Calculated properties

1. (1̄11) face of monoclinic-phase HfO₂ hydroxylated to 2.3 terminal and 2.3 bridging OH nm⁻² with 2.3 coadsorbed H₂O nm⁻², F atom (bonded to Hf of the surface; accepting an H bond from O) of reacted XeF2 (split into Xe (with no bond to the surface) and 2 × F (on Hf)), coverage = 0.76/nm2: r²SCAN+rVV10 (remark: other products may be lower) bond length F-Hf (to the surface) 2.01 Å, hydrogen-bond length from H to its acceptor (accepted from O) 1.95 Å, height above the adsorbate-free surface's top heavy atom 0.1 Å
2. α-cristobalite SiO₂ (101) with silanol number αOH = 4.9 nm⁻² (single silanols), O atom (in C4H10AlO3; bonded to 2 O) of the adsorbed product of the step O-AlEt2* + O3 → O-AlEt(CH2CH2-OOOH)* (earlier: AlEt3 monomer binds at O-H and loses Et as C2H6), coverage = 0.61/nm2: r²SCAN ΔSCF on r²SCAN+rVV10 geometries (remark: its lab check passed, but had no case like this; the product may have lower forms; less sure, as electrons probably drifted into a level that the hole pulls down) core-level O 1s binding energy (from the vacuum level of the adsorbate-free surface, calibrated to one measured line) 539.97 eV, core-level O 1s binding-energy shift (relative to the substrate's own line) 2.00 eV, final-state (screening) part of the O 1s shift (relative to the substrate's own line) -0.58 eV